[r2SCAN+rVV10//rev-vdW-DF2] elementary step SiHBr3* → SiHBr2* + Br* on the Si-terminated (210) surface of TiSi (cell with b < c < a) (remark: the same calculation in rev-vdW-DF2 missed its lab check; it probably has a faster way to split): activation barrier from the adsorbed reactant = 0.19 eV, energy of the transition state relative to the gas-phase reactant = -1.54 eV
[G₀W₀@r2SCAN + r2SCAN relaxation energies] ferroelectric orthorhombic hafnium(IV) oxide, gold interstitial defect (remark: a lower state may be missing; spin-orbit coupling matters here, and is left out; less sure for a partly filled d or f shell; the carriers may be the host's own; the host's gap may be too narrow; not converged with the cell's size; not checked against measurements): transition level above valence band (+3/+1) = 1.52 eV, transition level above valence band (+1/-1) = 3.45 eV
[RPBE on rescaled rev-vdW-DF2 geometries] interstitial B in the subsurface of Si-terminated CoSi2(111), B: 2.0 at./nm², strongest-binding site 2.58–5.16 Å deep (remark: the same calculation in rev-vdW-DF2 missed its lab check on pure metals; the thin clean slab is slightly more stable with its upper planes slid): absorption energy (B taken from gaseous BH3 minus 3/2 H2, negative if exothermic) = 1.16 eV, energy relative to B on the surface = 1.06 eV
[transition-state theory on rev-vdW-DF2//r2SCAN+rVV10] adsorbate-free AlN(10-10), etch step *NH2 + *NH → *N + NH3(g) (NH3 forming from NH2 and a neighbouring NH; once the site has reacted with 3 HF), periodic surface cell, 0.93 nm² in area (remark: not checked against measurements; the initial surface may have a lower form; the products lie above the transition state): log10 of the rate constant of crossing the barrier in s⁻¹ (25 °C) = -33.8, log10 of the rate constant of crossing the barrier in s⁻¹ (250 °C) = -13.5, log10 of the rate constant of crossing the barrier in s⁻¹ (600 °C) = -2.6
[PBEsol] wurtzite AlN with 4.17% Li and 4.17% V on the cation sublattice, fully relaxed, single Al44Li2V2N48 SQS (remark: the same calculation in HSE06 missed its lab check): calculated band gap (counting any defect levels) = 1.07 eV
[harmonic transition-state theory on r2SCAN+rVV10//rev-vdW-DF2] *MoOI2 → *MoOI + *I on Mo(110) predosed with oxygen to 10.7 atoms nm⁻², slab area 1.12 × 10⁻¹⁴ cm² per cell (remark: the same calculation in rev-vdW-DF2 missed its lab check on clean surfaces' barriers; the layer rearranges into a higher form than its reference, and a lower one may exist; an adsorbed state may be short-lived; the layer has a lower arrangement that the search missed; the barrier may be too high, as the path starts above the reactants' lowest state; no saddle, and the path may rise further): log10 of the forward rate constant in s⁻¹ (200 °C) = -9.4, log10 of the forward rate constant in s⁻¹ (300 °C) = -5.6, log10 of the forward rate constant in s⁻¹ (400 °C) = -3.0
[ωB97M-V on a saddle from the learned potential OrbMol-v2] RuOF4 + Si2H6 → RuH(O)F3 + SiH3SiH2F (gas-phase ligand exchange) (remark: not checked against measurements; DFT didn't confirm this saddle): transition-state electronic energy relative to the separated reactants (singlet path) = 24.5 kJ/mol
[binary-encounter-Bethe (BEB) theory on Hartree-Fock orbitals with an ωB97M-V threshold] gaseous iBu, name: isobutyl radical (remark: not checked against measurements): total electron-impact ionization cross section at 10 eV = 0.197 Å², total electron-impact ionization cross section at 12 eV = 0.402 Å², total electron-impact ionization cross section at 15 eV = 1.17 Å², total electron-impact ionization cross section at 20 eV = 3.49 Å², total electron-impact ionization cross section at 30 eV = 7.10 Å², total electron-impact ionization cross section at 50 eV = 10.2 Å²
[HSE06] V5Si3 in I4/mcm, r2SCAN structure: mean Fermi velocity = 3.00 ×10⁵ m/s
[r2SCAN] In2O3 (amorphous), H atom (of a hydroxyl; nearest O at 1.004 and 1.56 Å; its O has In at 2.19 Å (which has 5 O), In at 2.24 Å (7 O), In at 2.28 Å (6 O)) at interstitial H (charge -1; as a hydroxyl; nearest metals In at 2.4 Å, In at 2.5 Å, In at 2.6 Å, In at 2.8 Å and In at 3.1 Å) (remark: such values missed their lab check, which had only other elements; a learned potential made the glass; the structure isn't a minimum in HSE06; metals trap two of the electrons, and in HSE06 such forms are almost never as stable as charge +1; includes a lasting rearrangement of the glass): quadrupole coupling C_Q of ²H = 0.183 MHz, field-gradient asymmetry η = 0.10
[B3LYP-D4/C-PCM] bond-breaking attack by two HF on the Si–O bond of the low-k SiOCH model cluster Si(OSiH3)2(CH3)–OSiH3 in water, adduct-free direct pathway, 1 M etchant as a preformed complex, 3 added explicit waters (remark: this method missed its lab check): Gibbs energy rise at 25 °C (between the two points that set ωB97M-V's barrier) = 89.7 kJ/mol
[optB88-vdW//r2SCAN+rVV10] a-Al2O3 with an OH site density of 7.2 sites/nm², reaction O-H* + RuCpEt(CO)2 → O-Ru(C5H5)(CO)2* + C2H6 (RuCpEt(CO)2 = dicarbonyl(cyclopentadienyl)(ethyl)ruthenium), 1.11 nm² of surface per supercell (remark: r2SCAN+rVV10 missed its lab check on barriers; one patch of a glass that a learned potential made; the saddle may be that of another motion; the slab has a lower form): transition-state energy (relative to the separated reactants) = 0.59 eV
[HSE06] (110)Si/SiO2 structure (model no. 2), Si atom (bonded to 3 Si at 2.22 to 2.30 Å; 0.0 Å from the defect's centre; 2.6 Å into the Si from the interface) at a Si dangling bond (backed by three Si, a centre of the Pb family) (charge +1; 2.6 Å into the Si from the interface) in a stack (remark: one small model of the interface): intrinsic-atomic-orbital (IAO) charge of Si (ground state) = 0.23 e
[r2SCAN+rVV10//rev-vdW-DF2] NH2NH on O/Ru(0001) at an O precoverage of 9.8 atoms/nm², slab area 1.02 × 10⁻¹⁴ cm² per cell (remark: the same calculation in rev-vdW-DF2 missed its lab check on clean surfaces): formation energy (against NH3(g) and H2(g)) = 0.07 eV, change in adsorption energy from the clean surface (positive if weaker) = 0.01 eV
[scalar-relativistic ωB97M-V] an isolated pair of neutral Cl and Bi atoms, lowest electronic state found, relative to the separate atoms (remark: not checked against measurements): interaction energy (0.7 Å apart) = 695.4 eV, interaction energy (0.8 Å apart) = 425.6 eV, interaction energy (0.9 Å apart) = 270.2 eV
[CCSD(T)//ωB97X-D3(BJ)] gas-phase dissociation SnH2Et2 → SnHEt2 + H (remark: not checked against measurements): bond dissociation energy at 0 K = 3.23 eV